Crystal; Space group; System; Theory; net magnetization [μB/atom]
MnPtZn2; I4/mmm, no. 139; under 3 GPa pressure; OFR2; 0.93